{"compound": "bare Cu(100)", "system": "ordered monolayer of the thiol C11H25NS (R-SH → RS* + ½ H2, R = 11-aminoundecyl), 5.26 molecules per nm², 2 per cell", "method": "rev-vdW-DF2", "remark": "without the metal adatoms that real thiolates bind", "number of gauche defects in the tails [per cell]": 0, "average number of molecule–surface bonds [per molecule]": 4, "mean d(S_mol–Cu_surf) [Å]": 2.41}
{"compound": "clean (10-10) facet of GaN", "system": "ordered monolayer of the carboxylic acid C12H24O3 (R-COOH → RCOO* + H*, R = 11-hydroxyundecyl, H* on a surface anion), 4.06 molecules per nm², 2 per cell", "method": "rev-vdW-DF2", "number of gauche defects in the tails [per cell]": 0, "average number of molecule–surface bonds [per molecule]": 1.5, "mean d(O_mol–Ga_surf) [Å]": 1.96}